When SiHCl* dissociation to SiCl* and H* on NiSi(010) with mixed Ni/Si termination (indexed with b < a < c) is calculated with harmonic transition-state theory on rev-vdW-DF2 (remark: this method missed its lab check on barriers; the saddle has no imaginary mode on a rigid slab), the base-10 logarithm of the forward reaction rate constant in s⁻¹ at 200 °C is 10.1, the base-10 logarithm of the forward reaction rate constant in s⁻¹ at 300 °C is 10.6, the base-10 logarithm of the forward reaction rate constant in s⁻¹ at 400 °C is 10.9 and the lg(k_rev/s⁻¹) at 300 °C, site-normalised, unit coverages is 7.7.

When HfCl4 adsorbed on fluorinated rutile TiO2(110) with 5.2 terminal and 5.2 bridging F per nm² (0.87 intact molecules per nm²) is calculated with HSE06-D3//r²SCAN+rVV10 (remark: not checked against measurements; depends on the slab's thickness; the surface is metastable, as it has a lower form), the adsorption energy (negative if bound) is -0.80 eV.

When the reaction [C6H5S]* + Ru(tmm)(CO)3 → [C6H5S]Ru(tmm)(CO)2* + CO (Ru(tmm)(CO)3 = tricarbonyl(trimethylenemethane)ruthenium) at a full inhibitor layer of benzenethiol (bound by PhSH → C6H5S* + ½ H2; 2.8 per nm²) on clean TiN (100) facet (in-plane cell area 1.78 nm², pressure of the gas 10 Pa) is calculated with transition-state theory on rev-vdW-DF2//r²SCAN+rVV10 (remark: not checked against measurements; a higher saddle may lie on the way; a spectator ligand has slipped on or left its metal; an unconfirmed saddle; with estimated vibrations), the lg(k_rev/s⁻¹), T = 250 °C is 4.3 and the log10 of the reaction probability per impingement at T = 250 °C is -17.2.

We ran r²SCAN+rVV10 on one CO2 molecule in borophosphosilicate glass with three B and two P to 14 Si (modelled as Si28B6P4O75) (at one cell's lowest site, centred 2.8 Å from the nearest atom of the undisturbed glass, closest contact C to O 2.82 Å, at rest) (remark: the glass is a bond-switching model) and found that its 7th highest harmonic frequency from the guest-only partial Hessian is 100 cm⁻¹, its 8th highest harmonic frequency from the guest-only partial Hessian is 80 cm⁻¹ and its 9th highest harmonic frequency from the guest-only partial Hessian is 60 cm⁻¹.

When an O atom (bonded to 2 In, 1 Ga and 1 Zn; 2.84 Å from the defect) at interstitial H (charge -1; as H on metal; nearest metals In at 1.8 Å, Ga at 1.9 Å, In at 2.8 Å, In at 3.0 Å and In at 3.2 Å) in amorphous In-Ga-Zn oxide (In:Ga:Zn = 3:1:1) is calculated with HSE06 on r²SCAN geometries (remark: such values missed their lab check; a learned potential made the glass; usually not the lowest form at this charge), the ¹⁷O quadrupole coupling C_Q (eQV_zz/h) is -2.48 MHz.

We ran HSE on V_O in a-In-Zn-O (In:Zn = 5:1) (model 1 (174 atoms/cell), Fermi level at E_C, reservoir ½O2) (remark: a learned potential made the glass; not checked against measurements) and found that its minimum formation energy among the sites for charge +2 is 1.14 eV and its minimum formation energy among the sites for charge 0 is 1.98 eV.

When B_O in HfZrO4 (space group Cmmm) (Wyckoff 4j, CN = 2 (Hf) + 1 (Zr), ⟨d⟩ = 2.10 Å) is calculated with DD-RSH-CAM, the minimum B–O interatomic distance in charge state +5 is 1.36 Å, the B dopant offset from the lattice site at q = +5 is 2.35 Å, the minimum B–O interatomic distance in charge state +4 is 1.38 Å, the B dopant offset from the lattice site at q = +4 is 2.32 Å, the minimum B–O interatomic distance in charge state +3 is 1.49 Å and the B dopant offset from the lattice site at q = +3 is 1.93 Å.

We ran r²SCAN+rVV10 on wurtzite Al0.75Sc0.25N with Hf on 6.25% of the cation sites and compensating vacancies on 2.08% of the cation sites ((0001) film at +1% biaxial strain, one quasi-random Al32Sc12Hf3N48 cell) (remark: this method missed its lab check) and found that its thickness-mode electromechanical coupling coefficient kt² is 24.2 %.

We ran a mean-field microkinetic model on RPBE//rev-vdW-DF2 (worse than guessing on published processes) on thermal ALD, film: Al3Ti, starting surface: Al3Ti(110), Al-terminated, pulse sequence: TiF4, Al(CH3)3, H2 (doses: 10 Pa for 2 s then 100 Pa for 10 s then 100 Pa for 10 s, with 5 s purges) (remark: this model missed its lab check; saturation is unsure, as dense layers rebuild the surface; no growth of Al3Ti; that may be false, as this functional puts deposition too far uphill; not yet steady) and found that its net areal density of Al atoms added per cycle at 100 °C is 0.00 atoms/nm² and its net areal density of Ti atoms added per cycle at 100 °C is 0.0060 atoms/nm².

We ran r²SCAN on r²SCAN+rVV10 geometries on the reaction Si-O + H2O → Si-OH + H-O of one molecule with one Si-O bond in amorphous phase of MgSiO3 (at a representative 1.62 Å Si–O bond, with the attacked Si coordinated by 4 O, and the leaving O by 1 Si and 2 Mg at 98° and 130° to that bond) (remark: not checked against measurements; a learned potential made the glass; other bonds change too; the search is unsure in glasses with a metal) and found that its reactant complex energy with respect to the isolated molecule and the empty glass is -0.96 eV.

We ran r²SCAN on B on Si's site in α-MoSi2 (space group I4/mmm) (remark: not checked against measurements) and found that its relaxation volume is -5.7 Å³, its biaxial strain coefficient of the formation energy, (001) plane, tensile strain positive is 172 meV/% and its strain derivative of the defect formation energy under uniaxial tension along [100] is 65 meV/%.

We ran TASK on an O vacancy near the (0001)-oriented 4H-SiC/Al2O3 interface (amorphous Al2O3 on 4H-SiC(000-1) (C face), interface no. 2, 4.3 Å from the interface into the Al2O3, site with 3 Al nearest neighbours) (remark: one site in one model; not converged with the cell's size; a lower structure may be missing; the same calculation in HSE06 missed its lab check) and found that its defect level (+2/0) above E_V of 4H-SiC is 1.25 eV.

We ran r²SCAN on the interface between fcc Cu(111) and MnP-type PtSi(010) (stacking from bottom to top, 24:4 coincidence cell, strain ≤ 1.2%, close-packed rows rotated by 8° from one crystal to the next) (remark: this method missed its lab check; an idealized interface) and found that its work of adhesion between lower Cu and upper PtSi is 2.51 J/m^2.

We ran r²SCAN on a Zn atom (bonded to 4 O; 3.48 Å from the defect) at interstitial H (charge -1; as a hydroxyl; nearest metals Zn at 2.3 Å, Ga at 2.3 Å, In at 2.5 Å, Ga at 2.8 Å and In at 2.8 Å) in melt-quenched amorphous InGaZnO4 (quench rate 3 K/ps) (remark: not checked against measurements; a learned potential made the glass; it may ionize in a larger cell; metals trap two of the electrons, and in HSE06 such forms are almost never as stable as charge +1; without the cell's charged background, about 0.2 eV higher per unit of positive charge; with the core hole its sign may differ) and found that its Zn 1s BE shift (initial state only) vs. mean Zn BE of the defect-free film is -0.33 eV and its initial-state Zn 1s core-level shift (CLS) from the same atom's binding energy in the pristine structure is -0.09 eV.

We ran RPBE ΔSCF on r²SCAN+rVV10 geometries on a surface Al atom (bonded to 6 Ru and 3 Al, and to 2 C and Cr of the adsorbate; 0.1 Å below the adsorbate-free surface's top heavy atom; one of 2 alike) beside intact adsorbed Cr(CO)6 on clean (110)-oriented RuAl surface (θ = 1.00 nm⁻²) (remark: its lab check passed, but had no case like this; its calibration, in a metal, may not carry over; at best metastable, as a reacted form is lower) and found that its Al 2p3/2 binding energy (referenced to the Fermi level, calibrated to one measured line) is 72.39 eV.

When ZrP2 (space group Pnma) (r²SCAN geometry, b < a < c setting) is calculated with HSE, the a-axis ρ₀λ figure of merit in the constant-mean-free-path approximation is 39.3 ×10⁻¹⁶ Ω m², the ρ₀λ product along b (constant mean free path approximation) is 54.4 ×10⁻¹⁶ Ω m², the product of bulk resistivity and electron mean free path for current along c, with constant mean free path is 107 ×10⁻¹⁶ Ω m² and the resistivity × mean free path (constant MFP, based on direction-averaged conductivity) is 56.5 ×10⁻¹⁶ Ω m².